DFT results

At the RPBE//rev-vdW-DF2 level, Ru(cymene)(chd) adsorbed on Ru(0001) precovered with 3.8 NH per nm² (1.59 nm² cell, chd: 1,3-cyclohexadiene, cymene: p-cymene) (remark: the same calculation in rev-vdW-DF2 missed its lab check on clean surfaces; it binds differently on the clean surface) shows a shift in adsorption energy vs. the clean surface (positive if weaker) of -0.57 eV.